First-principles data

When the Pt_Ga defect in alpha-GaN (charge +2, spin 1/2, about Cs symmetry) is calculated with HSE06, the total net spin on gallium atoms is 0.03 electrons, the total net spin on nitrogen atoms is 0.56 electrons and the total net spin on platinum atoms is 0.41 electrons.
We ran r2SCAN on HSE06 geometries on Hf on Ga's site next to Li on Ga's site in β-Ga2O3 (C2/m) (charge +1, spin 1, on the Ga site with 4 O at a mean 1.84 Å and the Ga site with 6 O at a mean 2.00 Å, about C1 symmetry) and found that its total net spin on gallium atoms is -0.04 electrons, its total net spin on hafnium atoms is 0.00 electrons, its total net spin on lithium atoms is -0.01 electrons and its total net spin on oxygen atoms is 2.05 electrons.
We ran DD-PBE0 on HSE06 geometries on the Ga_Ti-Ga_Ti associate in rutile TiO2 (P4_2/mnm, No. 136) (charge -1, spin 1/2, about C2 symmetry) (remark: this charge is never the stable one) and found that its total net spin on gallium atoms is -0.01 electrons, its total net spin on oxygen atoms is 1.06 electrons and its total net spin on titanium atoms is -0.04 electrons.